First-principles data

silicon (Fd-3m), substitutional N on the Si site at the 90° Shockley partial dislocation, Burgers vector 1/6⟨112⟩, line along ⟨110⟩, glide plane (111), core structure: glide set, with the double-period reconstruction, one defect per 15.4 Å of line by r²SCAN (remark: this method missed its lab check) → dislocation binding energy of the defect with charge 0, positive if attractive 1.23 eV, dislocation binding energy of the defect with charge +1, positive if attractive 1.21 eV, dislocation binding energy of the defect with charge -1, positive if attractive 1.44 eV
SiC (P63mc), Si vacancy at the Si core of the basal 90° Shockley partial, 4H polytype, Burgers vector 1/3⟨1-100⟩, line along ⟨11-20⟩, glide plane (0001), core structure: glide set, with the double-period reconstruction, one defect per 12.3 Å of line by HSE06 on r2SCAN geometries (remark: the same calculation in r2SCAN missed its lab check in Si; a neighbour fills the vacancy at the core or in the bulk) → dislocation binding energy of the defect with charge +1, positive if attractive 3.35 eV, dislocation binding energy of the defect with charge +2, positive if attractive 3.18 eV, dislocation binding energy of the defect with charge -1, positive if attractive 3.71 eV, dislocation binding energy of the defect with charge -2, positive if attractive 3.72 eV
gallium(III) arsenide (F-43m), Ga-site P at the 90° As-core Shockley partial, Burgers vector 1/6⟨112⟩, line along ⟨110⟩, glide plane (111), core structure: glide set, with the double-period reconstruction, one defect per 16.0 Å of line by HSE06 on r2SCAN geometries (remark: the same calculation in r2SCAN missed its lab check in Si; the core shifts or is rebuilt, so it depends on the defects' spacing; includes the potential of a charged line, which depends on the cell) → dislocation binding energy with the Fermi level at the middle of the band gap, positive if attractive, defect charge +2 in the bulk and -1 at the dislocation core 1.09 eV